{"formula": "alpha-quartz silica", "case": "Zr_{Si}-V_{Si}, charge -1, spin 1/2, about C1 symmetry, nucleus: O with 1 O at 1.32 Å and 1 Zr at 2.42 Å, part of the defect and with the most spin", "xc": "r²SCAN on HSE06 geometries", "¹⁷O NQCC [MHz]": 17.7, "local spin population from Voronoi analysis [electrons]": 0.636}